## tetragonal Ba2ScO4(100) slab (#139), 4.1 Å thick layer
WC results
average DOS within approximately ±0.2 eV of the Fermi level: 1.086 states/eV per atom

## CoAl (P3m1)
PBEsol results
average DOS within approximately ±0.2 eV of the Fermi level: 0.910 states/eV per atom
spin polarization near E_F: -39.38 %
largest single-site spin moment (m_max): 1.342 μ_B

## tetragonal Ni4ZnAl3(110) slab (#123), 4.0 Å thick layer
SG4 results
E_vac − E_F: 4.61 eV

## α-NiMoO4 (#12), nitrogen replacing oxygen (site 3 of 5), x_N = 3.12%
optB88-vdW results
net spin magnetization integrated over the cell: 15 μ_B
largest single-site spin moment (m_max): 1.521 μ_B

## rhombohedral MoRu10Co (#148), palladium replacing cobalt, 1 out of 4
PET-OMat-S (machine-learned potential) results
substitution energy: 0.05 eV

## tetragonal Ti2WRh (#123)
PBEsol results
Debye temperature from elastic constants: 367.9 K

## tetragonal BaRh2Zn2(100) slab (#139), 4.5 Å thick layer
vdW-DF3-opt2 results
remark: doubtful
average DOS within approximately ±0.2 eV of the Fermi level: 0.886 states/eV per atom

## 2H-NbS2 (#194)
r2SCAN results
remark: doubtful: the cells may differ in a second way, such as a distortion that only some of them made, so their differences needn't come from the stated change
average DOS within approximately ±0.4 eV of the Fermi level: 0.693 states/eV per atom